Calculated properties

DFT (r2SCAN) run on tetragonal AgCd2AlS4 [I-42m] finished: electron effective mass = 0.22 mₑ
hybrid DFT (HSE06) run on monoclinic C3H9ClN2O2 [P21] finished: theoretical Eg (direct) = 6.68 eV, theoretical Eg (with SOC) = 6.63 eV
DFT (r2SCAN) run on monoclinic CoRh2Ge4 [C2/m] finished: volume = 16.1 Å³ per atom
r2SCAN+U run on Cr4O7 [P-1] finished: ρλ figure of merit along the worst transport axis = 132 ×10⁻¹⁶ Ω m², spin polarization of the current = 100 %
r2SCAN+rVV10 run on orthorhombic KTl2VO4 [Pmn21] finished: volume = 20.2 Å³ per atom
DFT (r2SCAN) run on orthorhombic Ca3La3Au4 [Amm2] finished: lanthanum 5d occupation number per atom = 2.4, occupied La 5d band centre relative to EF = -1.97 eV, lanthanum 4f occupation number per atom = 0.2, occupied La 4f band centre relative to EF = -2.10 eV, gold 5d occupation number per atom = 9.6, occupied Au 5d band centre relative to EF = -4.93 eV
hybrid DFT (HSE06) run on trigonal LiCdScBr6 [P-31c] finished: theoretical energy band gap = 4.13 eV
DFT (r2SCAN) run on rhombohedral CaPd4In2Al [R-3m] finished: imaginary part of the interband dielectric function at 0.5 eV = 73, imaginary part of the interband dielectric function at 0.75 eV = 22, imaginary part of the interband dielectric function at 1 eV = 13, imaginary part of the interband dielectric function at 1.25 eV = 12, imaginary part of the interband dielectric function at 1.5 eV = 11, imaginary part of the interband dielectric function at 2 eV = 8.3
r2SCAN+rVV10 run on orthorhombic Cs2P3 [Fddd] finished: average QTAIM charge of Cs = 0.75 e, average QTAIM charge of P = -0.50 e
r2SCAN+U run on tetragonal Sr5Fe3W2O15 [I4/m] finished: electric field gradient Vzz at W = 1.31 ×10²¹ V/m², W-site field-gradient asymmetry parameter = 0.29
DFT (r2SCAN) run on rhombohedral Mg2Ni3Sn2 [R3m], 119Sn Mössbauer spectrum finished: site-averaged isomer shift δIS (CaSnO3 or SnO2 reference) = 1.54 mm/s
DFT (r2SCAN) run on triclinic GaCr3S5 [P1] finished: first-order pressure coefficient of the electronic gap = 11.0 meV/GPa, theoretical band gap volume deformation potential = -0.52 eV, fractional change in magnetic moment per fractional change in volume = 0.30, bulk modulus under hydrostatic loading = 47.8 GPa